Crystal; Functional; Remark; Segregation energy relative to the most stable site in bulk Cu (negative = favourable) [eV]
arsenic grain-boundary diffusion along the CSL Σ5 (210)[001] symmetric tilt boundary in face-centred cubic copper; DFT (PBEsol); the same calculation in r2SCAN missed its lab check; -0.65